Simulation summary

compound & space group & system & theory & remark & formation enthalpy [eV atom⁻¹] & experimental value \\
\hline
Sr2SnO4 & Cmce & - & PBEsol & - & -2.48 & - \\
SrMg$_2$CrN$_4$ & Pmn2$_1$ & - & r²SCAN+rVV10 & - & -0.95 & - \\
ZrTi$_3$O$_8$ & Cm & - & SevenNet-l3i5 (machine-learned potential) & - & -3.10 & - \\
TiRu$_6$Si$_5$ & Cmmm & - & r²SCAN+SOC & doubtful: it includes the strain energy of another functional's geometry & -0.74 & - \\
Ca$_3$Zn$_2$Si$_4$ & C2/m & - & OFR2 & doubtful: it includes the strain energy of another functional's geometry & -0.48 & - \\
CdHg$_3$S$_2$Te$_2$ & Amm2 & - & r2SCAN & - & -0.28 & - \\
CsF2 & I4/mmm & - & r2SCAN & - & -1.87 & - \\
BaMgAuAg & R3m & - & OFR2 & doubtful: it includes the strain energy of another functional's geometry & -0.45 & - \\
CrSeI & P2$_1$/m & two-dimensional structure, 1 layer & r²SCAN+rVV10 & - & -0.80 & - \\
MnSn4Se5 & I4 & - & MACE-MPA-0 (machine-learned potential) & - & -0.41 & - \\
Bi$_2$Se$_3$O$_{10}$ & C2/c & - & r2SCAN & - & -1.01 & - \\
ScCo$_2$ZnGe$_2$ & P-3m1 & - & PBEsol & - & -0.47 & - \\
Ir$_2$Pd$_3$ & R-3m & - & SevenNet-l3i5 (machine-learned potential) & - & 0.01 & - \\
Au$_4$Cu$_3$ & I4/mmm & - & r2SCAN & - & -0.03 & - \\
SrCa2Al & P4mm & - & AM05 & doubtful: it includes the strain energy of another functional's geometry & -0.07 & - \\
V6Cr3MoAl2 & I4mm & - & r2SCAN & - & -0.08 & - \\
MgCd$_3$S$_3$Se & P3m1 & - & r2SCAN & - & -1.00 & - \\
Fe$_4$Sb$_4$Se$_3$S & P1 & - & MACE-MPA-0 (machine-learned potential) & - & -0.28 & - \\
Ta$_4$N$_5$ & I4/m & - & r²SCAN+SOC & doubtful: it includes the strain energy of another functional's geometry & -1.26 & - \\
CoNi$_3$Cu$_3$ & R3m & - & GAM & doubtful: it includes the strain energy of another functional's geometry & 0.07 & - \\
RbSr2TaO5 & Immm & - & PBEsol & - & -2.81 & - \\
SrPb$_3$Ti$_2$O$_8$ & Amm2 & - & r2SCAN & - & -2.44 & - \\
GeGaSbSe & P3m1 & two-dimensional structure, 1 layer & optB86b-vdW & - & -0.13 & - \\
LaVO$_4$ & P4/nbm & - & LDA & doubtful: it includes the strain energy of another functional's geometry & -3.22 & - \\
Ca2Pt2Sn & Immm & - & r2SCAN & - & -1.00 & - \\
WPd4Au & Pmmm & - & SevenNet-0 (machine-learned potential) & - & -0.08 & - \\
LaAlO$_3$ & C2/c & - & revTPSS & doubtful: it includes the strain energy of another functional's geometry & -3.22 & La2Al2O6 (R-3c): formation enthalpy = -3588 kJ/mol (298 K) \\
Tl$_5$Br$_4$I & C2/m & - & MACE-MPA-0 (machine-learned potential) & - & -0.97 & - \\
Ta2O5 & C2/m & - & MS2 & - & -2.81 & Ta2O5 (phase not stated): formation enthalpy = -2091.6 kJ/mol (298 K) \\
W$_2$BC$_2$ & Imm2 & - & PBEsol & - & 0.38 & - \\
Sr2GeAsSb & P-1 & - & rVV10 & doubtful: it includes the strain energy of another functional's geometry & -0.74 & - \\
UCuGe & P-6m2 & - & LDA & - & 0.04 & - \\